First-principles data

## Al₈SbAs₇ (space group No. 216), C-for-Al substitution (C_Al), ordered-alloy host, Wyckoff position 16e, coordinated by 3 As and 1 Sb (mean bond length 2.49 Å)
DD-RSH-CAM results
minimum C–As interatomic distance in charge state +1: 2.10 angstrom
displacement of C from the lattice site in charge state +1: 0.03 angstrom
minimum C–As interatomic distance in charge state 0: 2.12 angstrom
displacement of C from the lattice site in charge state 0: 0.03 angstrom
minimum C–As interatomic distance in charge state -1: 2.18 angstrom
displacement of C from the lattice site in charge state -1: 0.01 angstrom

## Ti-doped polar orthorhombic Hf₀.₅Zr₀.₅O₂ (Pca2₁) with Ti on 12.5% of cation sites, (111)-oriented film at 0% epitaxial strain, biaxial, one Hf₁₄Zr₁₄Ti₄O₆₄ special quasirandom structure, uniform switching in which polar layers become spacers and vice versa
r2SCAN+rVV10 results
remark: another path to the same state is lower
volume per cation at the transition state: 34.35 Å^3
theoretical bandgap energy (at the transition state): 3.7 eV

## Cl-doped α-Ga₂O₃ (R-3c) with 4.17% of the O sites substituted (2.6×10²¹ cm⁻³), neutral dopants in a periodic supercell, undoped r2SCAN lattice parameters, without SOC
TASK on r2SCAN geometries results
remark: not checked against measurements
E_F relative to the CB edge (undoped host, equal number of excess electrons, jellium countercharge): 1.740 eV

## CH₃CHCHCH₂* dissociation to CH₂CHCHCH₂* + H* at the (100) surface of iridium
harmonic transition-state theory on r2SCAN+rVV10//rev-vdW-DF2 results
remark: the same calculation in rev-vdW-DF2 missed its lab check on barriers
log10 of the forward rate constant in s⁻¹ at 200 °C: 10.0
log10 of the forward rate constant in s⁻¹ at 300 °C: 10.4
log10 of the forward rate constant in s⁻¹ at 400 °C: 10.7
log10 of the site-normalized backward rate constant in s⁻¹ at unit coverages, 300 °C: 3.4

## gaseous MoFCl2, name: dichlorofluoromolybdenum
binary-encounter-Bethe (BEB) theory on G0W0 levels//ωB97X-D3(BJ) results
remark: not checked against measurements
10 eV total electron ionisation (EI) cross-section: 0.0459 Å²
12 eV total electron ionisation (EI) cross-section: 0.368 Å²
15 eV total electron ionisation (EI) cross-section: 1.79 Å²
20 eV total electron ionisation (EI) cross-section: 4.80 Å²
30 eV total electron ionisation (EI) cross-section: 8.77 Å²
50 eV total electron ionisation (EI) cross-section: 11.9 Å²

## hafnium metal (space group No. 194), F bound to a monovacancy
r²SCAN results
remark: not checked against measurements
log₁₀ c_v for 50% F trapping at 100 °C (c_v in vacancies per host atom): -10.8
log₁₀ c_v for 50% F trapping at 400 °C (c_v in vacancies per host atom): -6.4
log₁₀ c_v for 50% F trapping at 800 °C (c_v in vacancies per host atom): -4.3

## pristine RuAl(110), ordered monolayer of the carboxylic acid C12H24O2 (R-COOH → RCOO* + ½ H2, R = undecyl), packing density 3.99 molecules/nm², 1 per supercell
BEEF-vdW on rev-vdW-DF2 geometries results
remark: not checked against measurements; r2SCAN+rVV10's magnetism here may be an artefact
ΔE_rxn per molecule (vs uncoated surface + gas, negative if favourable): -1.80 eV
φ (uncoated substrate): 4.90 eV

## Cl-terminated Si(100)-(2×1), one Cl per dimer atom, etch step (*Ge)SiCl3 + *Si-Cl → *Ge-*Si + SiCl4(g), where the two that stay were already bonded before the step (SiCl4 leaving, with a neighbour's Cl; once the site has reacted with 2 Cl2; Ge in place of two of the site's Si neighbours), A = 1.18 nm² per surface cell
r2SCAN+rVV10 results
remark: not checked against measurements; includes the strain of a crowded layer; the atom is taken from another neighbour than the equation's
ΔE_rxn (separated products, best site found): -1.52 eV

## Al substituting for Si at the (111) twin boundary in MnP-type NiSi, substituting for Si 1.6 Å from the boundary plane, one solute atom per 1.14 nm²
r²SCAN results
remark: not checked against measurements
energy of the segregated solute minus that of the solute on a substitutional site in bulk NiSi: 0.22 eV

## indium monoantimonide (space group No. 216), under (111)[11̄0] shear, all other stress components relaxed
PBEsol results
remark: not checked against measurements
engineering shear strain γ_m corresponding to the stress maximum: 24.5 %

## amorphous gallium-zinc oxide (5:1 Ga:Zn), O atom (neighbours Ga at 1.83 Å (which has 4 O), Ga at 1.89 Å (5 O), Ga at 1.93 Å (3 O); 3.0 Å from the defect) at an O vacancy (charge 0; the missing O was bonded to 3 Ga; nearest metals Ga at 1.5 Å, Ga at 1.6 Å, Ga at 2.3 Å, Ga at 3.4 Å and Ga at 3.4 Å), convolved with a 1 eV broadening function, energies calibrated on the observed peak of ZnO
LAK with a full core hole on r2SCAN geometries results
remark: such values missed their lab check; a learned potential made the glass
O K-edge XANES onset energy at σ = 0.25 Mb: 532.95 eV
center of gravity of the O K-edge absorption from 528 to 548 eV: 538.95 eV
energy of the 1st of 3 peaks in the oxygen K-edge X-ray absorption spectrum: 534.9 eV
position of the 2nd of 3 oxygen K-edge absorption peaks: 540.0 eV
photon energy at the 3rd of 3 O K-edge absorption maxima: 546.6 eV

## Pca2_1 Hf₀.₅Zr₀.₅O₂ (100) slab in vacuum (6 cation layers), polarization along c, layer-ordered Hf/Zr, 1×2 surface cell, clean faces, 2 In on Hf sites and 1 O vacancy per 51 Å², dopants in the second cation layer on the side whose vacuum level was lower in the undoped film
one-shot HSE06 on r2SCAN+rVV10 orbitals and geometries results
remark: the same calculation in r2SCAN+rVV10 missed its lab check; the doped film is only metastable with the dopants in the middle; includes a rearrangement of a face with the dopants in the middle
In segregation energy from the middle of the slab, negative values favourable: -0.090 eV per In